| formula | system | functional | remark | result |
|---|---|---|---|---|
| SiO2(101) surface in the α-cristobalite phase with a silanol number of 4.9 OH/nm² (single silanols) | etch step (*O)2SiF2 + NH3(g) → (*O)SiF2(NH2) + *OH (NH3 breaking the Si-O back bond; once the site has reacted with 1 HF), computational cell spanning 1.63 nm² in the surface plane | r2SCAN+rVV10 | - | Si-N distance at the transition state (a bond that the reaction forms) 1.78 Å; O-H distance at the transition state (a bond that the reaction forms) 1.16 Å; N-H distance at the transition state (a bond that the reaction breaks) 1.36 Å; Si-O distance at the transition state (a bond that the reaction breaks) 2.03 Å; lower bound on the transition state's imaginary frequency 948 cm-1 |
| clean TiSi2(001) with the C54 structure | reaction SiMe3(NMe2) → SiMe3* + NMe2* (with further changes of bonds; SiMe3(NMe2) = (dimethylamino)trimethylsilane), cell footprint 1.57 nm² | r2SCAN+rVV10 | the slab has a lower form | Si-N distance at the transition state (a bond that the reaction breaks) 2.02 Å; lower bound on the transition state's imaginary frequency 57 cm-1 |
| otherwise H-terminated GaN(0001) | reaction SiH4(g) + NH2* → NH(SiH3)* + H2(g) (exchange with a surface group; the two bonds swap partners) at a surface Ga atom, 3/4 ML H, with an H-terminated Ga neighbour, 1.05 nm² supercell | r2SCAN+rVV10 | the saddle covers only a later part of the step; the surface rearranged as it relaxed | Si-N distance at the transition state (a bond that the reaction forms) 1.74 Å; H-H distance at the transition state (a bond that the reaction forms) 0.89 Å; Si-H distance at the transition state (a bond that the reaction breaks) 4.01 Å; N-H distance at the transition state (a bond that the reaction breaks) 1.58 Å; lower bound on the transition state's imaginary frequency 506 cm-1 |
| pristine Cu(111) | reaction SiMe2(tBu)(NMe2) → SiMe2(tBu)* + NMe2* (SiMe2(tBu)(NMe2) = (tert-butyl)(dimethylamino)dimethylsilane), cell footprint 0.88 nm² | r2SCAN+rVV10 | - | Si-N distance at the transition state (a bond that the reaction breaks) 2.56 Å; lower bound on the transition state's imaginary frequency 160 cm-1 |